With rev-vdW-DF2//r²SCAN+rVV10, we obtain for (1-ethyl-1,4-cyclohexadiene)(ethylbenzene)ruthenium adsorbed on a full inhibitor layer of (dimethylamino)trimethylsilane (bound by SiMe3(NMe2) → SiC5H14N* + ½ H2; 1.9 per nm²) on Ru (0001), bare (lateral cell area: 1.57 nm²) (remark: not checked against measurements) a molecular adsorption energy (negative if bound) of -0.66 eV.
Calculations on the reaction HfCp(NMe2)3 → Hf(C5H5)(NMe2)2* + NMe2* (HfCp(NMe2)3 = (cyclopentadienyl)tris(dimethylamido)hafnium) on (-111) facet of monoclinic HfO2 bearing 2.3 terminal and 2.3 bridging hydroxyl (OH) groups per square nanometer (supercell area 1.31 nm², p_gas = 10 Pa) with transition-state theory on r²SCAN+rVV10 (remark: this method missed its lab check on sticking probabilities; the product can fall back, so it assumes a further step that takes 1 s; with estimated vibrations) yield a log10(net TOF / s⁻¹) at 150 °C, without competing reactions of 4.1, a log10(net TOF / s⁻¹) at 250 °C, without competing reactions of 3.4, a log10(net TOF / s⁻¹) at 350 °C, without competing reactions of 0.6 and a log10(net TOF / s⁻¹) at 450 °C, without competing reactions of -1.9.
Calculations on tris(dimethylamino)silane adsorbed on a full inhibitor layer of butanethiol (bound by BuSH → C4H9S* + ½ H2; 6.1 per nm²) on W (110), bare (supercell area 1.48 nm², p_gas = 10 Pa) with transition-state theory on optB88-vdW//r²SCAN+rVV10 (remark: not checked against measurements; with estimated vibrations) yield a log10 θ_mol,eq (fractional, non-reactive) at 250 °C of -9.0.
With r²SCAN+rVV10, we obtain for the reaction O-H* + Mo(MeCp)(CO)2(NO) → O-Mo(CO)2(NO)* + MeCpH (Mo(MeCp)(CO)2(NO) = dicarbonyl(methylcyclopentadienyl)(nitrosyl)molybdenum) at a full inhibitor layer of bis(dimethylamino)dimethylsilane (bound by SiMe2(NMe2)2 + H* → SiC4H12N* + C2H7N; 2.1 per nm²), less one molecule per cell, on amorphous SiO2 with 4.1 OH per nm² (1.45 nm² cell) (remark: an unconfirmed saddle; one patch of a glass that a learned potential made; the reference layer relaxed to a lower form; the slab has a lower form) a H–C distance of the forming or breaking bond in the activated complex of 2.07 angstrom, a Mo–O distance of the forming or breaking bond in the activated complex of 2.54 angstrom, an O–H distance of the forming or breaking bond in the activated complex of 0.98 angstrom, a transition-state Mo···C separation, minimum of 5 reacting pairs of 2.40 angstrom and a longest of the 5 reacting Mo–C distances at the transition state of 3.30 angstrom.
Calculations on the reaction MoO2(acac)2 → C10H13MoO6* + H* (by C-H scission, on the surface's metal atoms; MoO2(acac)2 = bis(acetylacetonato)dioxomolybdenum) at a full inhibitor layer of aniline (bound by aniline → C6H6N* + ½ H2; 4.5 per nm²) on bare TiN(100) (1.78 nm² cell, gas at 10 Pa) with transition-state theory on rev-vdW-DF2//r²SCAN+rVV10 (remark: not checked against measurements; from a constrained structure, not a true saddle; its electronic state is in doubt; the final products' energy is unknown; with estimated vibrations) yield a log10(net TOF / s⁻¹) at 150 °C, without competing reactions of -41.5, a log10(net TOF / s⁻¹) at 250 °C, without competing reactions of -34.7 and a log10(net TOF / s⁻¹) at 350 °C, without competing reactions of -30.0.
Calculations on the reaction C8H18O3P* + H2O → OctPO3H2 + OH* at a full inhibitor layer of octylphosphonic acid (bound by OctPO3H2 → PC8H18O3* + ½ H2; 5.4 per nm²) on bare Cu(111) (1.48 nm² cell) with r²SCAN+rVV10 (remark: this method missed its lab check on layers' densities and losses; a higher saddle may lie on the way; an unconfirmed saddle; includes a rearrangement of the surface; other bonds change too) yield an activation barrier from the adsorbed state of 0.69 eV.
Calculations on the reaction Si-H* + MoF6 → Si-MoF5* + HF on Si0.5Ge0.5(100)-(2×1), with one H on each dimer atom (1.22 nm² cell, gas at 10 Pa) with transition-state theory on HSE06-D3(BJ)//r²SCAN+rVV10 (remark: r2SCAN+rVV10 missed its lab check on sticking probabilities; a higher saddle may lie on the way; a structure isn't fully relaxed; an electron probably moves on adsorption; its electronic state is in doubt; one random arrangement of the alloy; with estimated vibrations) yield a log10 of the forward rate constant from the adsorbed state (s⁻¹) at 250 °C of 5.8.
With transition-state theory on rev-vdW-DF2//r²SCAN+rVV10, we obtain for MoO2Cl2 adsorbed on a full inhibitor layer of trimethoxy(phenyl)silane (bound by SiPh(OMe)3 + H* → SiC8H11O2* + CH4O; 1.8 per nm²), less one molecule per cell, on amorphous Al2O3 with 7.2 OH per nm² (1.11 nm² cell) (remark: not checked against measurements; one patch of a glass that a learned potential made; the slab has a lower form; with estimated vibrations) an activation energy of non-dissociative desorption at 400 °C (Arrhenius) of 1.08 eV, a lg(k_des/s⁻¹), molecular desorption, T = 250 °C of 7.4, a lg(k_des/s⁻¹), molecular desorption, T = 400 °C of 9.7 and a lg(k_des/s⁻¹), molecular desorption, T = 550 °C of 11.2.
With HSE06-D3(BJ)//r²SCAN+rVV10, we obtain for bis(ethylcyclopentadienyl)ruthenium adsorbed on a full inhibitor layer of (3-aminopropyl)triethoxysilane (bound by APTES → SiC9H22NO3* + H*; 1.7 per nm²), less one molecule per cell, on a-Si3N4 surface bearing 4.3 NH2 groups and 4.3 NH groups per nm² (lateral cell area: 1.16 nm²) (remark: not checked against measurements; one patch of a glass that a learned potential made; the slab has a lower form) a molecular adsorption energy (negative if bound) of -1.26 eV.
With transition-state theory on HSE06-D3(BJ)//r²SCAN+rVV10, we obtain for MoCl5 adsorbed on a full inhibitor layer of acetic acid (bound by AcOH + OH* → C2H3O2* + H2O; 4.1 per nm²), less one molecule per cell, on amorphous MoO3 with an OH density of 4.1 nm⁻², as a model of native Mo oxide (supercell area 1.46 nm², p_gas = 10 Pa) (remark: not checked against measurements; a structure isn't fully relaxed; one patch of a glass that a learned potential made; the reference layer relaxed to a lower form; with estimated vibrations) a log10 θ_mol,eq (fractional, non-reactive) at 400 °C of -7.9.
With transition-state theory on r²SCAN+rVV10, we obtain for the reaction Ru(EtCp)2 → C14H17Ru* + H* (by C-H scission; Ru(EtCp)2 = bis(ethylcyclopentadienyl)ruthenium) on Co(0001) slab carrying a complete H adlayer in the fcc hollows (supercell area 0.84 nm², p_gas = 10 Pa) (remark: this method missed its lab check on sticking probabilities; another reaction may be faster; assumes that the H is carried off; crowded by its periodic images) a log10(net TOF / s⁻¹) at 150 °C, without competing reactions of -12.1, a log10(net TOF / s⁻¹) at 250 °C, without competing reactions of -10.0, a log10(net TOF / s⁻¹) at 350 °C, without competing reactions of -8.5 and a log10(net TOF / s⁻¹) at 450 °C, without competing reactions of -7.4.